First-principles data

We ran rev-vdW-DF2 on atomic I adsorbed on Si-terminated TaSi2(10-12) precovered with 7.9 CH3 per nm² (1.53 nm² cell) (remark: the surface itself rearranges; an adsorbed state may be short-lived; the layer has a lower arrangement that the search missed) and found that its minimum bond length from adsorbed-species iodine to surface tantalum is 2.95 angstrom and its minimum bond length from adsorbed-species iodine to surface silicon is 3.04 angstrom.